First-principles data

Calculations on the reaction BCl3 → BCl2* + Cl* (dissociative adsorption) on SiO₂(0001) (α-quartz, bare, siloxane termination) (1.44 nm² supercell) with rev-vdW-DF2//r2SCAN+rVV10 (remark: r2SCAN+rVV10 missed its lab check on barriers; may be largely strain) yield an activation energy Ea measured from the adsorbed state of 3.39 eV, an E(TS) − E(separated reactants) of 3.08 eV, an Ea (reverse) of 0.40 eV and an effective activation barrier E_eff (maximum height of any state above any preceding state) of 3.39 eV.

Calculations on the reaction Si-H* + MoCp2H2 → Si-MoH(C5H5)2* + H2 (MoCp2H2 = bis(cyclopentadienyl)dihydridomolybdenum) on dimerized Si(100)-(2×1) surface saturated with one H atom per dimer atom (1.18 nm² supercell) with HSE06-D3(BJ)//r2SCAN+rVV10 (remark: r2SCAN+rVV10 missed its lab check on barriers) yield an activation barrier relative to the adsorbed state of 1.60 eV and a transition-state energy referenced to the reactants at infinite separation of 0.96 eV.

Calculations on the etch step (*N)2(*NH)SnF + HF(g) → (*N)2SnF2···*NH2 (HF adding across the Sn-N back bond (to *NH); Sn in place of the reacting Si atom) on (0001) face of beta-Si₃N₄ carrying 6.0 NH₂ and 6.0 NH groups per square nanometer (1.50 nm² surface cell) with r2SCAN+rVV10 (remark: this method missed its lab check on barriers; the saddle may be that of another motion) yield an Ea (from the adsorbed state) of 0.67 eV, a ΔE‡ measured from the separated reactants of -0.13 eV and an Ea (reverse) of 1.16 eV.

Calculations on the reaction Ge-H* + SiH3Cl → Ge-SiH2Cl* + H2 on dimerized Ge(100)-(2×1) surface saturated with one H atom per dimer atom (1.28 nm² supercell) with optB88-vdW//r2SCAN+rVV10 (remark: r2SCAN+rVV10 missed its lab check on barriers) yield an activation barrier relative to the adsorbed state of 1.93 eV and a transition-state energy referenced to the reactants at infinite separation of 1.59 eV.

With RPBE//r2SCAN+rVV10, we obtain for the etch step *WF + *F → WF2(g) (the W is an adatom, and takes F from the terrace) on W(110) with 0.9×10¹⁴ cm⁻² F adsorbed on the terrace (1.13 nm² surface cell) (remark: not checked against measurements) an activation barrier of 0.41 eV and an activation energy of the reverse reaction, measured from the adsorbed products of 0.50 eV.

With HSE06-D3(BJ)//r2SCAN+rVV10, we obtain for the reaction SiH4(g) → SiH3* + H* (dissociative adsorption) at the two atoms of one dimer (bare Si and bare Si) on adsorbate-free Si(001)-2×1 with one Sb atom on the nearest crystallographically similar top site not bonded to the site (2.36 nm² surface cell) (remark: r2SCAN+rVV10 missed its lab check on barriers) an Ea from the adsorbed state of 0.25 eV, an apparent barrier referenced to separated reactants of -0.23 eV, an energy barrier of the reverse step of 2.16 eV and a ΔE‡_overall, largest rise from any state to a subsequent one of 0.25 eV.

Calculations on the reaction OH* + MeSH → SMe* + H2O (MeSH = methanethiol) on a-HfO₂ with an OH site density of 6.7 sites/nm² (1.19 nm² supercell) with r2SCAN+rVV10 (remark: this method missed its lab check on barriers; an unconfirmed saddle; one patch of a glass that a learned potential made; the saddle may be that of another motion) yield an activation barrier relative to the adsorbed state of 0.40 eV and a transition-state energy referenced to the reactants at infinite separation of -0.46 eV.

With r2SCAN+rVV10, we obtain for the reaction CF3COOH → O2CCF3* + H* on a-Al₂O₃ with an OH site density of 7.2 sites/nm² (1.11 nm² supercell) (remark: this method missed its lab check on barriers; one patch of a glass that a learned potential made; other bonds change too; the slab has a lower form) an activation barrier relative to the adsorbed state of 0.07 eV and a transition-state energy referenced to the reactants at infinite separation of -1.34 eV.

Calculations on the etch step (*C)3Si(OH) + HF(g) + HF(g) → (*C)3SiF + HF(g) + H2O(g) (HF replacing OH, with a second HF as the proton's relay) on 4H-SiC(0001), with one OH on each top Si atom (0.98 nm² cell) with r2SCAN+rVV10 (remark: this method missed its lab check on barriers; on the hexagonally stacked one of this polytype's two terraces) yield an Ea from the adsorbed state of 1.90 eV, an energy of the TS referenced to the separated reactants of 0.80 eV and an activation energy of the reverse reaction, measured from the adsorbed products of 2.08 eV.

Calculations on the reaction H* + H* → H2(g) (recombinative desorption) at neighbouring atoms of two dimers in one row (Si-H and Si-H) on H-passivated Si(001)-(2×1) with one Ge atom immediately below the reaction site (2.36 nm² surface cell) with rev-vdW-DF2//r2SCAN+rVV10 (remark: r2SCAN+rVV10 missed its lab check on barriers) yield an activation barrier of 2.08 eV, a reverse reaction barrier relative to the adsorbed product state of -0.09 eV and an overall barrier height, largest energy difference between any state and a later, higher one, counting desorption of 2.25 eV.